Simulation summary

1. FeAl2 [Cmcm, #63]: DFT (r2SCAN) mean Fe Bader volume 20.8 Å^3, mean Al Bader volume 9.5 Å^3
2. Tl3Re2OCl10 [I4/mmm, #139]: r²SCAN+rVV10 mean Tl Bader volume 29.4 Å^3, mean Re Bader volume 12.5 Å^3, mean O Bader volume 13.2 Å^3, mean Cl Bader volume 27.8 Å^3
3. ScMgZn4 [F-43m, #216]: DFT (r2SCAN) mean Sc Bader volume 12.7 Å^3, mean Mg Bader volume 6.6 Å^3, mean Zn Bader volume 19.7 Å^3
4. Y4PtSe3 [I4/mmm, #139]: DFT (r2SCAN) mean Y Bader volume 15.8 Å^3, mean Pt Bader volume 36.7 Å^3, mean Se Bader volume 31.6 Å^3
5. Sc6FeCu5 [Immm, #71]: DFT (r2SCAN) mean Sc Bader volume 11.5 Å^3, mean Fe Bader volume 22.2 Å^3, mean Cu Bader volume 22.0 Å^3
6. Y3Cu6Ga5 [Immm]: DFT (r2SCAN) mean Y Bader volume 15.2 Å^3, mean Cu Bader volume 15.6 Å^3, mean Ga Bader volume 18.2 Å^3
7. NaFePO4 [Pnma, #62]: r²SCAN+U mean Na Bader volume 8.1 Å^3, mean Fe Bader volume 11.6 Å^3, mean P Bader volume 2.8 Å^3, mean O Bader volume 14.7 Å^3
8. KRh2O4 [Pm, #6]: DFT (r2SCAN) mean K Bader volume 19.0 Å^3, mean Rh Bader volume 11.9 Å^3, mean O Bader volume 12.9 Å^3